Simulation summary

## CoSe2 (C2/m, no. 12), external pressure of 3 GPa
HISS results
theoretical energy band gap: 0.00 eV
expt.: CoSe2 (phase not stated) at ambient pressure: band gap = 0 eV (a metal, no gap)

## Y6CuAuAl4 (I4/mmm)
TASK results
theoretical energy band gap: 0.00 eV

## ordered In0.2Ga0.8P0.4As0.6 (Imm2, no. 44), (001) in-plane biaxial strain of -3%
LDA results
theoretical energy band gap: 0.60 eV

## KSbN2 (Fd-3m, no. 227)
r2SCAN+rVV10 results
theoretical energy band gap: 0.74 eV

## MnAu6Cd (C2/m, no. 12)
r2SCAN results
theoretical energy band gap: 0.00 eV

## SnSTe (R-3m)
HSE03+SOC results
theoretical energy band gap: 0.00 eV

## ZrAu4 (I4/m, no. 87), (001) in-plane biaxial strain of -1%
MS-B86bl results
theoretical energy band gap: 0.00 eV

## YRu (Pm-3m, no. 221), under uniaxial strain of -2.25% in the [111] direction, other dimensions fixed
HSE06 results
theoretical energy band gap: 0.00 eV